DFT results

1. ordered Sn$_{0.5}$Ge$_{0.5}$Se [Cmc2$_1$]: rev-vdW-DF2 cell parameter a 5.855 Å, cell length b 5.897 Å, unit cell dimension c 11.90 Å, crystal density 5.647 g/cm3, average nearest-neighbor distance 2.687 Å, shortest bond length from Se to its first coordination sphere 2.617 Å
2. MoVS$_4$ [P-6m2], +0.5% (0001) biaxial strain: PBE+D3(BJ) cell parameter a 3.161 Å, unit cell dimension c 11.79 Å, crystal density 4.478 g/cm3, average nearest-neighbor distance 2.375 Å, shortest bond length from Mo to its first coordination sphere 2.401 Å, longest Mo bond length in the first coordination shell 2.401 Å
3. MgCdZn$_2$S$_4$ [P3m1], +1.5% (0001) biaxial strain: r²SCAN cell parameter a 3.995 Å, unit cell dimension c 12.82 Å, crystal density 3.708 g/cm3, average nearest-neighbor distance 2.387 Å, shortest bond length from Mg to its first coordination sphere 2.436 Å, longest Mg bond length in the first coordination shell 2.457 Å
4. GdMnGe2O7 [Cmme]: PBE+U cell parameter a 7.982 Å, cell length b 13.66 Å, unit cell dimension c 4.810 Å
5. Hf$_2$TiMoC$_4$ [C2/m], -0.5% uniaxial deformation along [010]: r²SCAN cell parameter a 10.53 Å, cell length b 3.154 Å, unit cell dimension c 5.495 Å, crystal density 10.14 g/cm3, average nearest-neighbor distance 2.217 Å, shortest bond length from Ti to its first coordination sphere 2.200 Å
6. CdCo$_2$Zn$_7$O$_{10}$ [P3m1]: PBE+U cell parameter a 3.313 Å, unit cell dimension c 26.93 Å
7. face-centered cubic cobalt metal: PBE cell parameter a 3.528 Å, crystal density 8.911 g/cm3, average nearest-neighbor distance 2.495 Å; vs experiment: a = 3.544 Å (β, fcc, 298 K), density = 8.7 g/cm³ (β, fcc (A1), 291 K)
8. CdSnO3 [Cm]: PBEsol cell parameter a 14.06 Å, cell length b 3.220 Å, unit cell dimension c 5.544 Å, crystal density 7.388 g/cm3, average nearest-neighbor distance 2.090 Å, ∠(a, c) of the conventional cell 91.03 °; vs experiment: CdSnO3 (perovskite type, Pnma): density = 7.615 g/cm³ (X-ray cell volume)
9. CsHgBr$_3$ [Pm-3m]: r²SCAN cell parameter a 5.610 Å, crystal density 5.392 g/cm3, average nearest-neighbor distance 3.037 Å, shortest bond length from Hg to its first coordination sphere 2.805 Å, longest Hg bond length in the first coordination shell 2.805 Å; vs experiment: a = 5.77 Å (perovskite)
10. MnCoB$_8$ [P2/m], -1.5% (001) biaxial strain: PBE cell parameter a 4.543 Å, cell length b 2.905 Å, unit cell dimension c 5.360 Å, crystal density 4.704 g/cm3, average nearest-neighbor distance 1.778 Å, shortest bond length from Mn to its first coordination sphere 2.007 Å
11. Zr$_6$NiZn [Pm-3], +1.6% uniaxial deformation along [111]: PBEsol cell parameter a 5.378 Å, crystal density 7.171 g/cm3, average nearest-neighbor distance 2.732 Å, shortest bond length from Zn to its first coordination sphere 2.994 Å, longest Zn bond length in the first coordination shell 3.036 Å, average transverse strain -0.683 %
12. TaTiC2 [P4/mmm], at 10 GPa: PBEsol cell parameter a 3.069 Å, unit cell dimension c 4.317 Å, crystal density 10.32 g/cm3, average nearest-neighbor distance 2.159 Å, shortest bond length from Ti to its first coordination sphere 2.159 Å, longest Ti bond length in the first coordination shell 2.170 Å
13. Zr$_3$Cu$_2$Zn [Fd-3m]: PBEsol cell parameter a 11.73 Å, crystal density 7.666 g/cm3, average nearest-neighbor distance 2.678 Å, shortest bond length from Zr to its first coordination sphere 2.836 Å, longest Zr bond length in the first coordination shell 3.272 Å
14. Ni3Zn3Ge2 [Pmm2]: r²SCAN cell parameter a 4.266 Å, cell length b 5.330 Å, unit cell dimension c 4.465 Å, crystal density 8.464 g/cm3, average nearest-neighbor distance 2.493 Å, shortest bond length from Ni to its first coordination sphere 2.451 Å
15. Li$_5$PS$_4$Cl$_2$ [Amm2]: r²SCAN cell parameter a 7.168 Å, cell length b 10.36 Å, unit cell dimension c 5.944 Å, crystal density 1.992 g/cm3, average nearest-neighbor distance 2.220 Å, shortest bond length from Li to its first coordination sphere 2.305 Å
16. Ge$_5$Si$_2$C [P3m1], -3% uniaxial deformation along [11-20]: PBEsol cell parameter a 3.783 Å, unit cell dimension c 12.58 Å, crystal density 4.691 g/cm3, average nearest-neighbor distance 2.243 Å, shortest bond length from C to its first coordination sphere 2.010 Å, longest C bond length in the first coordination shell 2.291 Å
17. LaScO$_3$ (lanthanum scandium oxide) [P2/m]: PBE cell parameter a 6.043 Å, cell length b 3.761 Å, unit cell dimension c 6.335 Å, crystal density 5.358 g/cm3, average nearest-neighbor distance 2.198 Å, ∠(a, c) of the conventional cell 93.32 °; vs experiment: LaScO3 (perovskite, Pnma): density = 5.786 g/cm³ (from unit-cell volume)
18. S (elemental sulfur) [P3$_2$21]: r2SCAN+D3(BJ) cell parameter a 7.540 Å, unit cell dimension c 4.357 Å, crystal density 2.233 g/cm3, average nearest-neighbor distance 2.056 Å; vs experiment: S (α, orthorhombic, Fddd): density = 2 g/cm³
19. GaAl$_2$N$_3$ [Immm], +1.6% uniaxial deformation along [100]: PBEsol cell parameter a 2.952 Å, cell length b 4.076 Å, unit cell dimension c 8.737 Å, crystal density 5.235 g/cm3, average nearest-neighbor distance 2.037 Å, shortest bond length from N to its first coordination sphere 2.036 Å
20. Li$_{16}$Ta$_2$N$_8$O [R-3], -1.5% (0001) biaxial strain: PBE cell parameter a 5.890 Å, unit cell dimension c 25.83 Å, crystal density 3.857 g/cm3, average nearest-neighbor distance 2.000 Å, shortest bond length from O to its first coordination sphere 2.010 Å, longest O bond length in the first coordination shell 2.015 Å
21. Rb$_4$Co$_2$O$_5$ [C2/c]: PBE+U cell parameter a 7.051 Å, cell length b 17.64 Å, unit cell dimension c 7.420 Å, ∠(a, c) of the conventional cell 104.3 °
22. WVO4 [Pna21]: PBE+U cell parameter a 5.001 Å, cell length b 11.80 Å, unit cell dimension c 4.577 Å
23. In2Al3As5 [C2], +2% biaxial strain in the (001) plane: PBE cell parameter a 13.43 Å, cell length b 6.023 Å, unit cell dimension c 9.395 Å, crystal density 4.328 g/cm3, average nearest-neighbor distance 2.532 Å, shortest bond length from Al to its first coordination sphere 2.492 Å
24. SnGe4STe4 [R3m], -0.75% biaxial strain in the (11-20) plane: rev-vdW-DF2 cell parameter a 4.172 Å, unit cell dimension c 52.98 Å, crystal density 5.904 g/cm3, average nearest-neighbor distance 2.821 Å, shortest bond length from S to its first coordination sphere 2.741 Å, longest S bond length in the first coordination shell 3.034 Å